monoclinic VPd₆Au₂ (C2/m) by DFT-PBEsol -> mean distance from the V site to its 12 nearest neighbours 2.737 Å